Computed values

(110) monoclinic Hf₆Al₂CN surface (space group C2/m, monoclinic), 6.3 Å slab
functional: PBEsol
average nearest-neighbour interatomic distance: 2.275 Å
vertical distance between the film's topmost and bottommost nuclei: 5.200 Å
shortest interatomic distance: 2.026 Å

(010) orthorhombic InGa₃AlAs₅ surface (space group Imm2, orthorhombic), 8.1 Å slab
functional: PBEsol
average nearest-neighbour interatomic distance: 2.459 Å
vertical distance between the film's topmost and bottommost nuclei: 6.797 Å
shortest interatomic distance: 2.422 Å

Na2BrF (space group P4/mmm), (110) surface, 11.2 Å film
functional: PBE
average nearest-neighbour interatomic distance: 2.536 Å
vertical distance between the film's topmost and bottommost nuclei: 9.006 Å
shortest interatomic distance: 2.248 Å

YSc4N5 (space group I4/m), (001) surface, 4.6 Å film
functional: r2SCAN
average nearest-neighbour interatomic distance: 2.150 Å
vertical distance between the film's topmost and bottommost nuclei: 2.624 Å
shortest interatomic distance: 2.115 Å

boron nitride, (110) surface slab, ~8 Å thick, outermost B replaced by Ga
functional: PBEsol
average nearest-neighbour interatomic distance: 1.609 Å
out-of-plane distance between the outermost atoms: 7.085 Å
dNN between a substituted site and the rest of the film: 1.898 Å

(112̄0) beta-molybdenum diboride surface, 6.0 Å slab
functional: PBEsol
average nearest-neighbour interatomic distance: 1.881 Å
vertical distance between the film's topmost and bottommost nuclei: 4.638 Å
shortest interatomic distance: 1.657 Å

(101̄0) ruthenium metal surface, 7.0 Å slab
functional: LDA
average nearest-neighbour interatomic distance: 2.579 Å
vertical distance between the film's topmost and bottommost nuclei: 5.145 Å
shortest interatomic distance: 2.577 Å

Y2ScInN4 (space group C2/m), (010) surface, 8.4 Å film
functional: PBEsol
average nearest-neighbour interatomic distance: 2.209 Å
vertical distance between the film's topmost and bottommost nuclei: 6.708 Å
shortest interatomic distance: 2.117 Å

GaTeCl (space group Pnnm), sheet, 2 layers
functional: PBE+D3(BJ)
average nearest-neighbour interatomic distance: 2.367 Å
out-of-plane distance between the outermost atoms: 12.38 Å
average interlayer distance d: 7.198 Å

(100) rutile titania surface, 9.2 Å slab
functional: PBEsol
average nearest-neighbour interatomic distance: 1.847 Å
vertical distance between the film's topmost and bottommost nuclei: 8.804 Å
shortest interatomic distance: 1.828 Å

(001) rock-salt scandium monocarbide surface (space group Fm3̄m, cubic), 13.9 Å slab
functional: r2SCAN
average nearest-neighbour interatomic distance: 2.310 Å
vertical distance between the film's topmost and bottommost nuclei: 11.64 Å
shortest interatomic distance: 2.297 Å

Au2O3 (space group Fdd2), (010) surface, 9.6 Å film
functional: r2SCAN
average nearest-neighbour interatomic distance: 1.976 Å
vertical distance between the film's topmost and bottommost nuclei: 8.431 Å
shortest interatomic distance: 1.948 Å

(112̄0) CuPt-ordered In₀.₅Ga₀.₅Sb surface, 4.5 Å slab
functional: PBEsol
average nearest-neighbour interatomic distance: 2.659 Å
vertical distance between the film's topmost and bottommost nuclei: 3.042 Å
shortest interatomic distance: 2.607 Å

(001) monoclinic WTiO₄ surface (space group P2/c, monoclinic), 9.8 Å slab
functional: PBE
average nearest-neighbour interatomic distance: 1.906 Å
vertical distance between the film's topmost and bottommost nuclei: 9.498 Å
shortest interatomic distance: 1.815 Å

(110) tetragonal ordered Sc₀.₇₅In₀.₂₅N surface (space group P4/mmm, tetragonal), 4.6 Å slab
functional: PBE
average nearest-neighbour interatomic distance: 2.158 Å
vertical distance between the film's topmost and bottommost nuclei: 2.414 Å
shortest interatomic distance: 2.114 Å

gold, (001) surface slab, ~12 Å thick, outermost Au replaced by Ta
functional: PBE
average nearest-neighbour interatomic distance: 2.795 Å
out-of-plane distance between the outermost atoms: 9.501 Å
dNN between a substituted site and the rest of the film: 2.727 Å

(112̄0) trigonal HfSiC₂ surface (space group P3m1, trigonal), 6.7 Å slab
functional: PBE
average nearest-neighbour interatomic distance: 1.939 Å
vertical distance between the film's topmost and bottommost nuclei: 5.398 Å
shortest interatomic distance: 1.794 Å

CrMoCN (space group P3m1), (11-20) surface, 5.6 Å film
functional: PBE
remark: doubtful
average nearest-neighbour interatomic distance: 1.948 Å
vertical distance between the film's topmost and bottommost nuclei: 4.098 Å
shortest interatomic distance: 1.855 Å

In3NPSb (space group P3m1), (11-20) surface, 8.1 Å film
functional: PBEsol
average nearest-neighbour interatomic distance: 2.376 Å
vertical distance between the film's topmost and bottommost nuclei: 7.654 Å
shortest interatomic distance: 2.090 Å

W2Ni (space group I4/mmm), (101) surface, 8.9 Å film
functional: PBEsol
average nearest-neighbour interatomic distance: 2.523 Å
vertical distance between the film's topmost and bottommost nuclei: 7.157 Å
shortest interatomic distance: 2.493 Å

(010) orthorhombic Sr₃As₄ surface (space group Fdd2, orthorhombic), 13.3 Å slab
functional: PBEsol
average nearest-neighbour interatomic distance: 2.757 Å
vertical distance between the film's topmost and bottommost nuclei: 11.72 Å
shortest interatomic distance: 2.470 Å

(112̄0) trigonal MgZn₂O₃ surface (space group P3m1, trigonal), 9.7 Å slab
functional: PBEsol
average nearest-neighbour interatomic distance: 1.924 Å
vertical distance between the film's topmost and bottommost nuclei: 8.112 Å
shortest interatomic distance: 1.847 Å

(112̄0) trigonal lithium hexafluorohafnate surface (space group P3̄1m, trigonal), 10.1 Å slab
functional: PBE
average nearest-neighbour interatomic distance: 1.930 Å
vertical distance between the film's topmost and bottommost nuclei: 9.373 Å
shortest interatomic distance: 1.709 Å

(110) orthorhombic CoNiSi₂ surface (space group Pmm2, orthorhombic), 4.4 Å slab
functional: PBE
average nearest-neighbour interatomic distance: 2.305 Å
vertical distance between the film's topmost and bottommost nuclei: 2.340 Å
shortest interatomic distance: 2.264 Å

(0001) α-gallia surface, 11.2 Å slab
functional: PBEsol
average nearest-neighbour interatomic distance: 1.889 Å
vertical distance between the film's topmost and bottommost nuclei: 9.137 Å
shortest interatomic distance: 1.782 Å

zinc(II) oxide, (100) surface slab, ~11 Å thick, outermost Zn replaced by Mg
functional: PBEsol
average nearest-neighbour interatomic distance: 1.903 Å
out-of-plane distance between the outermost atoms: 8.810 Å
dNN between a substituted site and the rest of the film: 1.872 Å

(001) tetragonal AuZr₂ surface (space group I4/mmm, tetragonal), 17.1 Å slab
functional: LDA
average nearest-neighbour interatomic distance: 2.916 Å
vertical distance between the film's topmost and bottommost nuclei: 14.91 Å
shortest interatomic distance: 2.907 Å

GaAl4P5 (space group I-4m2), (100) surface, 5.8 Å film
functional: PBE
average nearest-neighbour interatomic distance: 2.355 Å
vertical distance between the film's topmost and bottommost nuclei: 4.313 Å
shortest interatomic distance: 2.332 Å

(110) orthorhombic Fe₂CoNi surface (space group Pmmm, orthorhombic), 6.1 Å slab
functional: PBEsol
average nearest-neighbour interatomic distance: 2.447 Å
vertical distance between the film's topmost and bottommost nuclei: 4.023 Å
shortest interatomic distance: 2.443 Å

(112̄0) rhombohedral Ge₃C surface (space group R3m, rhombohedral), 3.6 Å slab
functional: LDA
average nearest-neighbour interatomic distance: 1.999 Å
vertical distance between the film's topmost and bottommost nuclei: 2.982 Å
shortest interatomic distance: 1.850 Å

In3GaTe4 (space group I-42m), (100) surface, 8.3 Å film
functional: PBEsol
average nearest-neighbour interatomic distance: 2.841 Å
vertical distance between the film's topmost and bottommost nuclei: 7.119 Å
shortest interatomic distance: 2.627 Å

(100) tetragonal rutile stannic oxide surface, 4.8 Å slab
functional: PBEsol
average nearest-neighbour interatomic distance: 2.017 Å
vertical distance between the film's topmost and bottommost nuclei: 4.463 Å
shortest interatomic distance: 2.011 Å